Ba6Ni3Sc2IrO18 (R-3m, no. 166) | r²SCAN+U | formation energy -2.40 eV/atom
YNbCo (P4/nmm, no. 129) | DFT-r2SCAN | volume 18.9 Å³/atom
TaNbIr8 (Amm2, no. 38) | DFT-r2SCAN | volume 14.7 Å³/atom
Nb2WO8 (Cm, no. 8) | DFT-HSE06 | computed band gap 3.11 eV
Ru3S5F2 (P21/c) | r²SCAN+rVV10 | formation energy -0.97 eV/atom
Al3SbTe3 (R3m) | DFT-r2SCAN | formation energy -0.43 eV/atom
In3Ge2 (P21/m, no. 11) | DFT-r2SCAN | density 6.30 g/cm³ | cohesive energy 2.98 eV/atom | states at Fermi level 0.28 per eV per atom
Ba3P2F4 (C222, no. 21) | DFT-r2SCAN | formation energy -3.09 eV/atom
Be2PdI6 (C2/m, no. 12) | optB86b-vdW | formation energy -0.42 eV/atom
K8MnGa4Al3O16(OH)4 (P1, no. 1) | DFT-HSE06 | computed least direct gap 1.68 eV | computed band gap with spin-orbit coupling 1.61 eV
PdIn2SiSe6 (P31, no. 144) | r²SCAN+rVV10 | magnetic moment 0.00 μB/atom
Nb2Mn3Sn (P63/mmc, no. 194) | DFT-PBEsol | formation energy -0.04 eV/atom